Simulation summary

Calculations on the dissociation of MoO₂Cl₂(OH₂) into MoOCl₂(OH₂) and O in the gas phase with ωB97M-V//ωB97X-D3(BJ) (remark: not checked against measurements) yield a bond dissociation energy at 0 K of 5.31 eV.
With r2SCAN+rVV10, we obtain for aluminum-doped HfO₂ in the polar Pca2_1 phase, Al on 6.25% of cation sites with compensating V_O on 1.56% of O sites ((111) film, ε_xx = ε_yy = -2%, single SQS cell (Hf₃₀Al₂O₆₃)) (remark: not checked against measurements; the polar phase is strongly distorted) a calculated band gap (counting any defect levels) of 4.46 eV.
With DFT-HSE06, we obtain for Ni replacing Hf in monoclinic hafnium(IV) oxide (P2₁/c) (charge -2, spin 1, about C1 symmetry, nucleus: O with 2 Hf at 1.99 to 2.01 Å and 1 Ni at 2.05 Å, 2.05 Å from the atom with the most spin) a principal ¹⁷O hyperfine value (smallest in size) of -14.1 MHz, a principal ¹⁷O hyperfine value (middle in size) of -14.4 MHz, a principal ¹⁷O hyperfine value (largest in size) of -30.8 MHz and a core-polarization part of the isotropic ¹⁷O hyperfine coupling of 3.69 MHz.
With LAK on r2SCAN geometries, we obtain for a Zn atom (neighbours O at 1.97, 2.00 and 2.04 Å; H at 1.63 Å; nearest metal Zn at 2.67 Å; 1.63 Å from the defect) at an O vacancy holding two H (charge +2; as one H on metal and a hydroxyl; the missing O was bonded to 2 In and 2 Zn; nearest metals Zn at 1.9 Å, Zn at 2.0 Å, In at 2.3 Å, In at 2.7 Å and Ga at 3.5 Å) in low-density amorphous structure of InGaZnO₄ at 5.24 grams per cubic centimetre (remark: such values missed their lab check; a learned potential made the glass; the sign means little, as η is near 1) a quadrupole coupling C_Q of ⁶⁷Zn of -14.7 MHz and a field-gradient asymmetry η of 0.97.